At the G0W0@ωB97X-D3(BJ)//ωB97X-D3(BJ) level, gaseous GeCl2(PMe3) (name: dichloro(trimethylphosphine)germanium) (remark: not checked against measurements) shows an ionization energy of occupied level 15, counted from the highest, degenerate levels grouped of 23.4 eV, an ionization energy of occupied level 16, counted from the highest, degenerate levels grouped of 23.4 eV, an ionization energy of occupied level 17, counted from the highest, degenerate levels grouped of 24.0 eV and an ionization energy of occupied level 18, counted from the highest, degenerate levels grouped of 25.3 eV.